Computed values

gray tin (Sn)
functional: GFN1-xTB (tight binding)
HV (empirical estimate): 2.704 GPa
longitudinal sound velocity vl (polycrystalline): 3.801 km s⁻¹
polycrystalline transverse sound velocity: 1.769 km s⁻¹
Debye temperature from elastic constants: 182.3 K
experimental value: Debye temperature = 210 K (gray); Sn (I41/amd): transverse speed of sound = 1.67 km/s (293 K, isotropic solid); Sn (body-centred tetragonal, I41/amd): Vickers hardness = 5.2 kgf/mm²; Sn (phase not stated): longitudinal speed of sound = 3.32 km/s (plate (bulk) velocity)